Computed values

Q: What does HSE06 + SOC give for holes in MoN2 (#194)?
A: The (S²σ/τ)_max at T = 300 K is 7.9 ×10¹⁰ W/(m K² s), the (S²σ/τ)_max at T = 600 K is 26 ×10¹⁰ W/(m K² s) and the (S²σ/τ)_max at T = 900 K is 49 ×10¹⁰ W/(m K² s).

Q: What does r²SCAN + SOC give for holes in Cu2Te2Se5 (#12) (remark: The undoped crystal's own electrons and holes change the coefficient by 10 μV/K or more up to 10²¹ per cm³ at 300 K, up to 10²¹ at 600 K and up to 10²¹ at 900 K, and the second set's often at heavier doping and lower temperature too. Those values hang on the overlap, and on giving electrons and holes the same relaxation time. r2SCAN can close a real gap)?
A: The (S²σ/τ)_max at T = 300 K is 6.6 ×10¹⁰ W/(m K² s), the (S²σ/τ)_max at T = 600 K is 10 ×10¹⁰ W/(m K² s) and the (S²σ/τ)_max at T = 900 K is 10 ×10¹⁰ W/(m K² s).